Simulation summary

r2SCAN predicts that Cl2 Li1 Na1 [#123] has a formation energy from the elements of -2.05 eV per atom.

r2SCAN+rVV10 predicts that telluronevskite (Bi3TeSe2) has a 6s-projected local density of states at the Fermi level per eV per bismuth atom of 0.002, a 6p-projected local density of states at the Fermi level per eV per bismuth atom of 0.039, a 5s-projected local density of states at the Fermi level per eV per tellurium atom of 0.005, a 5p-projected local density of states at the Fermi level per eV per tellurium atom of 0.007 and a 4p-projected local density of states at the Fermi level per eV per selenium atom of 0.005.

r2SCAN gives Au8 Ga2 Sn1 [#12] a CIELAB lightness of 87, an a* of 0.00, a CIE b* of 4 and a chroma in the CIE L*a*b* colour space of 4.

r2SCAN+rVV10 gives Bi(N3)3 [P-1] a hole mass m_h at 19 degrees from [11−1] of 0.74 m_e, a hole mass m_h at 12 degrees from [111] of 1.3 m_e and a hole mass m_h at 18 degrees from [1−10] of 3.3 m_e.

r2SCAN predicts that Li2MnNpO6 [R3] has an unsigned on-site spin magnetic moment (Mn, w/ SOC) of 2.48 μ_B, an unsigned on-site spin magnetic moment (Np, w/ SOC) of 1.00 μ_B and a spin contribution to the total magnetic moment with SOC of 3.94 μB per formula unit.

HSE06 predicts that CuBC4N4 [P-43m] has a calculated electronic band gap of 4.83 eV.

r2SCAN+rVV10 predicts that CaPbMnSe3 [Cmcm] has a formation energy from the elements of -1.22 eV per atom.

r2SCAN+SOC gives Ge1 Rh1 Te1 [#61] a valence-band spin-splitting energy of 0.00 meV, a spin-splitting coefficient α_VB of 0.00 eV Å, a conduction-band spin splitting Δ_c of 0.00 meV and a conduction band spin splitting parameter α_c of 0.00 eV Å.

r2SCAN+U gives Cu1 Fe1 La1 Mg1 O6 [#7] a nearest-neighbour bond length d(Cu–O) of 1.82 Å, a nearest-neighbour bond length d(Fe–O) of 1.82 Å, a nearest-neighbour bond length d(Mg–O) of 2.07 Å and a nearest-neighbour bond length d(La–O) of 2.33 Å.

r2SCAN shifted to the HSE06 gap gives Ba1 Cu2 O7 Sr1 Tl1 Y1 [#6] a refractive index along the c axis at 589 nm of 2.31, an index of refraction along a at a wavelength of 589 nm of 2.59 and a refractive index for 589 nm light polarised parallel to the b-axis of 2.60.

r2SCAN gives Au1 Pt2 Sr2 [#71] (remark: metallic, and in good metals electrons carry most of the heat) a Pugh's ratio B/G of 2.78, a longitudinal wave speed c_L of 3.39 km s⁻¹, a speed of sound (transverse waves) of 1.67 km s⁻¹, a Debye-averaged speed of sound of 1.88 km s⁻¹, a Debye temperature (Θ_D) of 194 K and a κ_L,min of 0.45 W m-1 K-1.

r2SCAN predicts that Ge2 La1 Ru1 Si1 [#107] (remark: metallic, and in good metals electrons carry most of the heat) has a Pugh's ratio B/G of 1.90, a longitudinal wave speed c_L of 5.08 km s⁻¹, a speed of sound (transverse waves) of 2.83 km s⁻¹, a Debye-averaged speed of sound of 3.15 km s⁻¹, a Debye temperature (Θ_D) of 349 K and a κ_L,min of 0.83 W m-1 K-1.

r2SCAN+rVV10 gives Ca2TeSe [R-3m] an average Bader volume of Ca of 14.3 Å³, an average Bader volume of Te of 46.6 Å³ and an average Bader volume of Se of 39.9 Å³.

r2SCAN gives Cu1 Mg4 Sr1 [#51] a nearest-neighbour bond length d(Mg–Cu) of 2.64 Å and a nearest-neighbour bond length d(Sr–Cu) of 3.18 Å.

r2SCAN gives Ti6Sn5 [P63/mmc] a DOS at the Fermi level of 0.65 per eV per atom.

r2SCAN+U predicts that Br2 Cu3 O4 Ra2 [#139] has a distance to the convex hull of 0.0 meV atom⁻¹, a D_calc of 5.92 g/cc and a heat of formation with spin-orbit effects included of -1.645 eV per atom.

r2SCAN+rVV10 gives La2SeS [Pmmn] a reflectance trough wavelength of 530 nm and a reflectance at the dip minimum of 18 %.

r2SCAN+rVV10 predicts that S2 Sb1 Se3 Sn6 [#12] has a DOS at the Fermi level of 0.27 per eV per atom.

GW (G₀W₀@r2SCAN) predicts that Sr6BiAl(BO3)6 [R-3] has a calculated direct band gap of 6.77 eV, a QP renormalization factor Z_VBM of 0.80, a quasiparticle weight at the conduction band minimum of 0.84, a calculated SOC-corrected band gap of 5.72 eV and a calculated spin-orbit-corrected direct band-gap energy of 5.76 eV.

r2SCAN+rVV10 gives La4SnAs2S [P2/m] an average interband dielectric loss factor ε″ over the 800–2500 nm band of 15.

r2SCAN predicts that FeAsP [Pmn21] has an electron effective mass along the b axis of 0.96 m_e, an electron effective mass along a of 1.1 m_e and an electron effective mass along the c axis of 2.9 m_e.

r2SCAN+rVV10 gives K3 Te6 U2 V1 [#12] a nearest-neighbour bond length d(V–Te) of 2.94 Å, a nearest-neighbour bond length d(U–Te) of 3.10 Å and a nearest-neighbour bond length d(K–Te) of 3.44 Å.

r2SCAN predicts that Mg1 Ti2 Zr3 [#123] has a ρλ figure of merit along the worst transport axis of 27.5 ×10⁻¹⁶ Ω m².

r2SCAN gives ScPd2AgGa2 [P-3m1] a n(Sc 3d) per atom summed over filled states of 1.8, a Sc 3d-band center vs. E_F (occupied states) of -2.36 eV, a n(Pd 4d) per atom summed over filled states of 9.3, a Pd 4d-band center vs. E_F (occupied states) of -3.52 eV, a n(Ag 4d) per atom summed over filled states of 9.7 and an Ag 4d-band center vs. E_F (occupied states) of -5.33 eV.

r2SCAN gives Ir2 Nb1 [#141] a DOS at E_F with SOC of 0.52 per eV per atom and an E_coh with spin-orbit coupling of 7.01 eV per atom.

r2SCAN gives As4 Fe4 Zr3 [#6] a largest sphere-integrated spin magnetisation of 2.67 μ_B.

r2SCAN gives Al2 Si1 Zr1 [#139] a mean atoms-in-molecules (AIM) charge on Zr of 1.07 e, a mean atoms-in-molecules (AIM) charge on Al of 0.10 e and a mean atoms-in-molecules (AIM) charge on Si of -1.28 e.

r2SCAN predicts that As2 Ir1 Sc6 [#189] has a reflectance trough wavelength of 500 nm and a reflectance at the dip minimum of 32 %.

HSE06 predicts that Ba2 Ir1 O6 Pd1 [#87] has a calculated direct band gap of 1.18 eV.

r2SCAN gives CaRh3ZnSi [P-6m2] a ratio of absorption cross-section to particle volume for a small sphere suspended in water at wavelengths of 400 to 700 nm of 24 μm²/μm³ and a ratio of absorption cross-section to particle volume for a small sphere suspended in water at wavelengths of 700 to 1350 nm of 4.7 μm²/μm³.

r2SCAN predicts that Ce1 Ga3 Pd2 [#191] has an imaginary dielectric function ε_2 (interband only) at 0.5 eV of 67, an imaginary dielectric function ε_2 (interband only) at 0.75 eV of 31, an imaginary dielectric function ε_2 (interband only) at 1 eV of 27, an imaginary dielectric function ε_2 (interband only) at 1.25 eV of 24, an imaginary dielectric function ε_2 (interband only) at 1.5 eV of 21 and an imaginary dielectric function ε_2 (interband only) at 2 eV of 13.

r2SCAN predicts that LaMg3Pt [P21/m] has an average Bader volume of La of 24.8 Å³, an average Bader volume of Mg of 17.1 Å³ and an average Bader volume of Pt of 42.8 Å³.